DFT results

According to LDA, Ti3W3C2N4 (P3m1) (remark: doubtful) has an average DOS within approximately ±0.4 eV of the Fermi level of 0.414 states/eV per atom.
According to r2SCAN+rVV10, ordered WGe0.5Si1.5 (I4_1md) (-1% [001] uniaxial strain) (remark: doubtful) has an average DOS within approximately ±0.4 eV of the Fermi level of 0.112 states/eV per atom.
According to PBE, Cu8SbAs3 (Amm2) (-1% biaxial strain in the (010) plane) has an average DOS within approximately ±0.4 eV of the Fermi level of 0.327 states/eV per atom, an energy relative to the unstrained structure of 1.588 meV per atom and an average in-plane stress (tensile positive) of -1.712 GPa.
According to r²SCAN, L10 MnNi (pressurized to 9 GPa) (remark: doubtful: the run may have ended in a false, metastable or unconverged electronic or spin state) has an average DOS within approximately ±0.4 eV of the Fermi level of 0.594 states/eV per atom and a largest local spin magnetic moment μ_spin of 3.578 Bohr magnetons.
At the r2SCAN+rVV10 level, hafnium zirconium niobium selenide (HfZr2NbSe8) (R3m) (pressurized to 4 GPa) shows an average DOS within approximately ±0.4 eV of the Fermi level of 0.374 states/eV per atom.
According to PBE, zirconium cobalt germanide (Zr4Co7Ge6) (Im-3m) (+0.5% [001] uniaxial strain) has an average DOS within approximately ±0.4 eV of the Fermi level of 0.536 states/eV per atom, an energy relative to the unstrained structure of 0.250 meV per atom and a uniaxial stress (+ tensile, − compressive) of 1.088 GPa.
At the GFN1-xTB (tight binding) level, Mo3ReS5Se3 (Pm) (+2% [010] uniaxial strain) (remark: doubtful: it relaxed to a cell whose proportions differ from the given one's by over 8%) shows an average DOS within approximately ±0.4 eV of the Fermi level of 0.230 states/eV per atom, an energy relative to the unstrained structure of 2.619 meV per atom and a uniaxial stress (+ tensile, − compressive) of 2.246 GPa.
According to LDA, tungsten molybdenum vanadium sulfide (W2MoVS8) (Pmm2) has an average DOS within approximately ±0.4 eV of the Fermi level of 0.237 states/eV per atom.
According to rSCAN, molybdenum oxide (MoO2) (P4_2nm) (at the lattice parameters of MnO2) has an average DOS within approximately ±0.4 eV of the Fermi level of 0.577 states/eV per atom.
At the r2SCAN+rVV10 level, niobium tungsten molybdenum selenide (NbW2MoSe8) (Pmm2) shows an average DOS within approximately ±0.4 eV of the Fermi level of 0.258 states/eV per atom.
At the r2SCAN+SOC level, Ti3P-type Nb3Si (P42/n) shows an average DOS within approximately ±0.4 eV of the Fermi level of 0.653 states/eV per atom.
At the rSCAN level, PdNi9Al2 (P4/mmm) shows an average DOS within approximately ±0.4 eV of the Fermi level of 0.931 states/eV per atom, a spin polarization ratio near the Fermi energy of -55.35 % and a largest local spin magnetic moment μ_spin of 0.686 Bohr magnetons.
According to LDA, AlB2As3 (P-3m1) (pressurized to 4.5 GPa) has an average DOS within approximately ±0.4 eV of the Fermi level of 0.335 states/eV per atom.
At the LDA level, chromium niobium sulfide (CrNb3S6) (P6_322) (NM calculation) shows an average DOS within approximately ±0.4 eV of the Fermi level of 0.518 states/eV per atom.
According to WC, the La-Rh compound LaRh3 (R-3m) (pressurized to 12 GPa) has an average DOS within approximately ±0.4 eV of the Fermi level of 0.899 states/eV per atom.
At the SCAN level, CdSn2Se2Te (C2/c) (ordered C2 structure with 56% unlike-atom pairs) shows an average DOS within approximately ±0.4 eV of the Fermi level of 0.100 states/eV per atom.
At the PBE level, tantalum vanadium nitride (Ta5V3N8) (Fmm2) (strained +2.25% in shear between [001] and [100]) shows an average DOS within approximately ±0.4 eV of the Fermi level of 0.128 states/eV per atom, an energy relative to the unstrained structure of 3.609 meV per atom and a shear component of the stress tensor of 5.042 GPa.
According to PBEsol, the Fe-Co-Ni compound Fe7Co5Ni2 (P2/m) has an average DOS within approximately ±0.4 eV of the Fermi level of 0.976 states/eV per atom, a spin polarization ratio near the Fermi energy of -68.18 % and a largest local spin magnetic moment μ_spin of 2.698 Bohr magnetons.
At the r²SCAN level, Si3C2Ge (P3m1) (at 20 GPa) shows an average DOS within approximately ±0.4 eV of the Fermi level of 0.158 states/eV per atom.
According to rev-vdW-DF2, NiCu9Al2 (P-3m1) (at 2.5 GPa) has an average DOS within approximately ±0.4 eV of the Fermi level of 0.376 states/eV per atom.
According to r²SCAN, the Ir-Cu-Al compound Ir3CuAl12 (Pmm2) (pressurized to 2.5 GPa) has an average DOS within approximately ±0.4 eV of the Fermi level of 0.220 states/eV per atom.
According to PBEsol, ordered Ta0.5Nb0.5N (P-6) (-0.8% (0001) biaxial strain) has an average DOS within approximately ±0.4 eV of the Fermi level of 0.126 states/eV per atom, an energy relative to the unstrained structure of 3.187 meV per atom and an average in-plane stress (tensile positive) of -5.357 GPa.
According to PBE, hafnium molybdenum titanium oxide (HfMoTi2O8) (Cmm2) has an average DOS within approximately ±0.4 eV of the Fermi level of 0.295 states/eV per atom, a spin polarization ratio near the Fermi energy of 73.83 % and a largest local spin magnetic moment μ_spin of 0.874 Bohr magnetons.
At the PBE level, SnSi2 (P3m1) (-1.2% biaxial strain in the (0001) plane) shows an average DOS within approximately ±0.4 eV of the Fermi level of 0.179 states/eV per atom and an average in-plane stress (tensile positive) of -1.701 GPa.
At the LDA level, ordered Cd1.5Mg0.5SnO3 (P4mm) (remark: doubtful) shows an average DOS within approximately ±0.4 eV of the Fermi level of 0.081 states/eV per atom.
At the LDA level, the Ti-Ta-Nb-Al compound Ti4TaNb2Al9 (Pmmm) (+2% (010) biaxial strain) shows an average DOS within approximately ±0.4 eV of the Fermi level of 0.639 states/eV per atom, an energy relative to the unstrained structure of 10.44 meV per atom and an average in-plane stress (tensile positive) of 5.402 GPa.
According to PBE, chromium antimonide (CrSb2) (Fdd2) ((010)-plane biaxial strain: +3%, cell clamped out of plane) has an average DOS within approximately ±0.4 eV of the Fermi level of 0.344 states/eV per atom, a largest local spin magnetic moment μ_spin of 2.795 Bohr magnetons and an average in-plane stress (tensile positive) of 4.340 GPa. In the lab, unstrained CrSb2 (phase not stated) shows an ordered moment of 1.94 μB (for Cr, 4 K, neutron diffraction).
At the rSCAN level, vanadium tantalum germanide (VTaGe4) (Pmc2_1) (+1% [001] uniaxial strain) shows an average DOS within approximately ±0.4 eV of the Fermi level of 0.535 states/eV per atom.
At the r²SCAN level, the Sr-Mg-Hf compound SrMg4Hf (P-6m2) shows an average DOS within approximately ±0.4 eV of the Fermi level of 0.910 states/eV per atom.
At the PBE level, Co (Fm-3m) (no spin) shows an average DOS within approximately ±0.4 eV of the Fermi level of 2.147 states/eV per atom.
According to rev-vdW-DF2, ScB2N3 (P6_3/mmc) (at the lattice parameters of AlB2N3) has an average DOS within approximately ±0.4 eV of the Fermi level of 0.610 states/eV per atom.
According to PBEsol, CrFe2B3 (Amm2) has an average DOS within approximately ±0.4 eV of the Fermi level of 0.698 states/eV per atom, a spin polarization ratio near the Fermi energy of -16.67 % and a largest local spin magnetic moment μ_spin of 1.614 Bohr magnetons.